| compound | system | functional | remark | result |
|---|---|---|---|---|
| the aqueous cleavage of the Sn-O bond of Sn(OH)3-OIn(OH)2(H2O) (a cluster model of an oxide of In, Ga, Zn or Sn, such as IGZO or ITO) by water | 3 further explicit waters, in pure water, hydrolysis | LC-ωPBE-D3(BJ)/SMD//B3LYP-D4 | this method missed its lab check; the change with temperature is unreliable; the metal has fewer neighbors than in many solids, so may react far more easily than its film; the metal may hold too few waters; ωB97M-V's barriers on metals are below measured ones; forms with a further bridge, which can be much lower, were left out | log10 of the Eyring rate constant per bond (s⁻¹) in pure water at 80 °C 5.3; log10 of the Eyring rate constant per bond (s⁻¹) in pure water at 160 °C 6.6 |
| aqueous cleavage of the Si-N bond of Si(OH)3-NH2 (a cluster model of silicon nitride) by NH2OH (by its O) | 3 additional explicit H₂O, etchant at 1 mol L⁻¹, associative reaction path | DLPNO-CCSD(T)/CBS//B3LYP-D4 plus ωB97M-V/SMD solvation | this method missed its lab check; the change with temperature is unreliable; ωB97M-V's Si-N barriers are far below those from measured etch rates | decadic logarithm of the Eyring–Polanyi rate per bond in s⁻¹ at 80 °C with etchant at 1 mol dm⁻³ 2.9 |
| Si–Cl bond cleavage in SiCl₃-Cl by OH⁻ in aqueous solution | 3 additional explicit H₂O, etchant at 1 mol L⁻¹, associative reaction path | r²SCAN-D4/SMD//B3LYP-D4 | this method missed its lab check; the change with temperature is unreliable | decadic logarithm of the Eyring–Polanyi rate per bond in s⁻¹ at 80 °C with etchant at 1 mol dm⁻³ 3.7 |
| the aqueous cleavage of the Si-O bond of Si(CH3)(OH)2-OSiH3 (a cluster model of a low-k organosilicate) by HF with H3O⁺ | 3 further explicit waters, etchant at 1 mol/L, its parts already together, associative path | DLPNO-CCSD(T)/CBS//B3LYP-D4 plus ωB97M-V/SMD solvation | this method missed its lab check; the change with temperature is unreliable | log10 k (Eyring, per bond, k in s⁻¹, 80 °C, 1 M preassociated etchant) 0.6 |
| aqueous cleavage of the Si-O bond of Si(CH3)3-OSi(OH)3 (a cluster model of a silylated oxide or low-k film) by NH3 | with 3 extra water molecules treated explicitly, 1 mol L⁻¹ etchant, direct pathway involving no adduct | PBE0-D3(BJ)/SMD//B3LYP-D4 | this method missed its lab check; the change with temperature is unreliable | decadic logarithm of the Eyring–Polanyi rate per bond in s⁻¹ at 80 °C with etchant at 1 mol dm⁻³ -4.8 |
| the aqueous cleavage of the Si-H bond of Si(SiH3)3-H (a cluster model of silicon) by water (helped by ethylenediamine) | 3 further explicit waters, etchant at 1 mol/L, associative path | r²SCAN-D4/SMD//B3LYP-D4 | this method missed its lab check; the change with temperature is unreliable | decadic logarithm of the Eyring–Polanyi rate per bond in s⁻¹ at 80 °C with etchant at 1 mol dm⁻³ 0.0 |
| the aqueous cleavage of the Si-O bond of Si(OSiH3)(OH)2-OSiH3 (a cluster model of SiO2) by F⁻ | 3 further explicit waters, etchant at 1 mol/L, associative path | ωB97M-V/C-PCM//B3LYP-D4 | this method missed its lab check; the change with temperature is unreliable | decadic logarithm of the Eyring–Polanyi rate per bond in s⁻¹ at 80 °C with etchant at 1 mol dm⁻³ 2.7 |
| aqueous cleavage of the In-O bond of In(OH)2(H2O)-OZn(OH)(H2O)2 (a cluster model of an oxide of In, Ga, Zn or Sn, such as IGZO or ITO) by HF with H3O⁺ | microsolvated by 3 additional H2O, c(preassociated etchant) = 1 mol/L, entering ligand first adds to the metal center | LC-ωPBE-D3(BJ)/SMD//B3LYP-D4 | this method missed its lab check; the change with temperature is unreliable; the metal has fewer neighbors than in many solids, so may react far more easily than its film; the metal may hold too few waters; ωB97M-V's barriers on metals are below measured ones; forms with a further bridge, which can be much lower, were left out | log10 k (Eyring, per bond, k in s⁻¹, 80 °C, 1 M preassociated etchant) 6.5 |
| aqueous-phase oxidation of Ga(OH)₂(H₂O)-AsH₂ (a model cluster for GaAs) with H₂O₂ at the Ga-As bond | explicit solvation by 2 extra waters, 1 molar etchant, oxidation in more than one elementary step | LC-ωPBE-D3(BJ)/SMD//B3LYP-D4 | this method missed its lab check; the change with temperature is unreliable; B3LYP-D4 and ωB97M-V disagree, so the saddle may be misplaced; the metal has fewer neighbors than in many solids, so may react far more easily than its film; the metal may hold too few waters; ωB97M-V's barriers on metals are below measured ones | decadic logarithm of the Eyring–Polanyi rate per bond in s⁻¹ at 80 °C with etchant at 1 mol dm⁻³ -7.2 |
| Si–H bond-breaking reaction of Si(SiH₃)F₂–H, a cluster model for Si, with F⁻(aq) | 3 additional explicit H₂O, etchant at 1 mol L⁻¹, associative reaction path | LC-ωPBE-D3(BJ)/SMD//B3LYP-D4 | this method missed its lab check; the change with temperature is unreliable | decadic logarithm of the Eyring–Polanyi rate per bond in s⁻¹ at 80 °C with etchant at 1 mol dm⁻³ -1.2 |
| NH₃-aided aqueous reaction of water with the MoO₃ model cluster MoO₂(OH)-OMoO₂OH that breaks the Mo–O bond | with 3 extra water molecules treated explicitly, 1 mol L⁻¹ etchant, via hydrolysis | LC-ωPBE-D3(BJ)/SMD//B3LYP-D4 | this method missed its lab check; the change with temperature is unreliable; the metal has fewer neighbors than in many solids, so may react far more easily than its film; the metal may hold too few waters; ωB97M-V's barriers on metals are below measured ones; forms with a further bridge, which can be much lower, were left out | decadic logarithm of the Eyring–Polanyi rate per bond in s⁻¹ at 80 °C with etchant at 1 mol dm⁻³ 7.5 |
| aqueous cleavage of the Si-O bond of Si(OH)2(O⁻)-OSiH3 (a cluster model of SiO2 in an alkali) by F⁻ | 3 additional explicit H₂O, etchant at 1 mol L⁻¹, associative reaction path | DLPNO-CCSD(T)/CBS//B3LYP-D4 plus ωB97M-V/SMD solvation | this method missed its lab check; the change with temperature is unreliable; continuum solvation is poor at so high a charge | decadic logarithm of the Eyring–Polanyi rate per bond in s⁻¹ at 80 °C with etchant at 1 mol dm⁻³ 1.5 |
| hydrolytic cleavage of the Si-Si bond of Si(SiH₃)₂(OH)-SiH₃ in liquid water (cluster model for Si) | 1 further explicit water, in pure water, direct path with no adduct | ωB97M-V/C-PCM//B3LYP-D4 | this method missed its lab check; the change with temperature is unreliable | log10 of the Eyring rate constant per bond (s⁻¹) in pure water at 80 °C -8.1; log10 of the Eyring rate constant per bond (s⁻¹) in pure water at 160 °C -5.5 |
| Si-H cleavage reaction between the HF₂⁻ anion and SiGe in aqueous media (cluster model: Si(GeH₃)(OH)₂-H) | 3 additional explicit H₂O, etchant at 1 mol L⁻¹, associative reaction path | ωB97M-V/C-PCM//B3LYP-D4 | this method missed its lab check; the change with temperature is unreliable | decadic logarithm of the Eyring–Polanyi rate per bond in s⁻¹ at 80 °C with etchant at 1 mol dm⁻³ 3.3 |
| breaking of the Si–O bond in the SiO₂ model compound Si(OH)₂F-OSi(OH)₃ by ethanoic acid under aqueous conditions | 3 additional explicit H₂O, etchant at 1 mol L⁻¹, associative reaction path | ωB97M-V/C-PCM//B3LYP-D4 | this method missed its lab check; the change with temperature is unreliable | decadic logarithm of the Eyring–Polanyi rate per bond in s⁻¹ at 80 °C with etchant at 1 mol dm⁻³ -0.6 |
| the aqueous cleavage of the Ge-Si bond of Ge(OSiH3)(SiH3)2-SiH3 (a cluster model of SiGe under its native oxide) by HF | 3 further explicit waters, etchant at 1 mol/L, direct path with no adduct | r²SCAN-D4/SMD//B3LYP-D4 | this method missed its lab check; the change with temperature is unreliable; ωB97M-V's barriers for Ge and SiGe are far above those from measured etch rates | decadic logarithm of the Eyring–Polanyi rate per bond in s⁻¹ at 80 °C with etchant at 1 mol dm⁻³ -10.8 |